{"compound": "Al_Hf–V_O complex at the head-to-tail 90° (011) domain wall in orthorhombic Pca21 HfO2", "system": "a twin that exchanges b and c, by the operation (a,c,b), charge +1, defect at (0.5, 0, 0.5) and (0.25, -0.25, 0.75) of the non-polar parent's cell, 3-fold O site, one defect per 74 Å² of wall", "method": "r2SCAN+rVV10", "shortest aluminum bond at the most stable domain-wall position [Å]": 1.84, "net Bader charge of Al at its preferred position at the wall [e]": 2.59, "shortest Al bond length in the preferred domain [Å]": 1.83, "Bader charge on Al in the energetically favored domain [e]": 2.59}